{"formula": "Ca3 Co1 O6", "sg": "Fm-3m", "xc": "SCAN", "V/N [A^3/atom]": 12}
{"formula": "Co1 Nb4", "sg": "Ibam", "xc": "r²SCAN", "V/N [A^3/atom]": 17}